First-principles data

formula & space group & system & functional & remark & distance between the V-N neighbours that the load stretches most (at 0% shear strain) [Å] & distance between the V-N neighbours that the load stretches most (at 1.4% shear strain) [Å] & distance between the V-N neighbours that the load stretches most (at 3.5% shear strain) [Å] & distance between the V-N neighbours that the load stretches most (at 7% shear strain) [Å] & distance between the V-N neighbours that the load stretches most (at 10.5% shear strain) [Å] & distance between the V-N neighbours that the load stretches most (at 14% shear strain) [Å] \\
\hline
VN & Fm-3m & in shear on (001) along [110], other stresses relaxed & r2SCAN & in r2SCAN the structure is unstable, or nearly so, even before it's strained; run without spin, though a magnetic state lies lower at the highest stress & 2.050 & 2.050 & 2.052 & 2.058 & 2.068 & 2.082 \\